DFT results

At the r²SCAN level, La2Pd2Ga4SiGe [Pmm2] (1 + 1 superlattice) shows a ρ of 7.499 g/cc, a ⟨dNN⟩ of 2.668 Å, a unit-cell edge length a of 4.208 Å, a b-axis length of 4.283 Å, a unit-cell edge length c of 10.69 Å and an average bond length from Si to its 5 closest atoms of 2.513 Å.